Simulation summary

| crystal | space group | system | theory | magnetization M [μB/atom] |
|---|---|---|---|---|
| Au1 Fe2 Ta3 | P4/mmm, No. 123 | on the lattice of Zr3Fe2Au | PBEsol | 0.4 |
| Fe1 O4 Zn3 | Amm2, No. 38 | spins parallel | HSE06 | 0.5 |